Calculated properties

α-cristobalite SiO2(101) at a single-silanol coverage of 4.9 groups/nm², etch step (*NH)SiF3 + H2O(g) → *NH2 + SiF3(OH)(g) (H2O breaking the last Si-N back bond), 1.63 nm² cell
functional: r2SCAN+rVV10
slab HOMO energy vs. vacuum before the reaction step: -7.82 eV
LUMO level of the slab before the etch step (E_vac = 0): -1.64 eV
highest occupied energy level of the slab relative to vacuum after the reaction step and removal of any gaseous product: -6.65 eV
lowest unoccupied energy level of the slab relative to vacuum after the reaction step and removal of any gaseous product: -1.34 eV

slab of Si(110) whose top-layer atoms are each capped with one H, etch step (*Si)(*SiH)2SiF + H2O(g) → (*Si)(*SiH)SiF(OH) + *SiH2 (H2O breaking the Si-Si chain bond), 1.25 nm² cell
functional: r2SCAN+rVV10
remark: its k-points omit Γ, so the gap may be too wide
slab HOMO energy vs. vacuum before the reaction step: -5.45 eV
LUMO level of the slab before the etch step (E_vac = 0): -3.37 eV